crystal & space group & system & theory & remark & result \\
\hline
Al$_{5}$W & P6$_{3}$22 & vacant Al site, Al 2b site & LAK + defect scattering theory & not checked against measurements; only the initial slope, as a whole at.% may add far less; may not be converged with the cell's size & direction-averaged residual resistivity per atomic percent in the dilute limit 10.6 μΩ cm per at.% \\
Ta (elemental tantalum) & Im$\bar{3}$m & Nb substitutional & r2SCAN + defect scattering theory & spin-orbit coupling would change it & dilute-limit defect resistivity per at.% 0.180 μΩ cm per at.% \\
Zr$_{4}$Al$_{3}$ & P6/mmm & Al antisite on the Zr site, Zr 2d site & LAK + defect scattering theory & not checked against measurements & direction-averaged residual resistivity per atomic percent in the dilute limit 19.3 μΩ cm per at.% \\
Ta$_{2}$Si (ditantalum silicide) & I4/mcm & off-center Cl on the Ta site & r2SCAN + defect scattering theory & not checked against measurements; spin-orbit coupling would change it & direction-averaged residual resistivity per atomic percent in the dilute limit 65.0 μΩ cm per at.%; specific residual resistivity along the a axis (dilute limit) 75.4 μΩ cm per at.%; c-axis residual resistivity per atomic percent in the dilute limit 44.2 μΩ cm per at.% \\